Simulation summary

Pd4Co2Fe2AsP3 in Fmm2 | OFR2 (remark: doubtful: it includes the strain energy of another functional's geometry) | energy of mixing from FeCoPd2P2 and FeCoPd2As2 in the P-4m2 structure: 1.509 meV/atom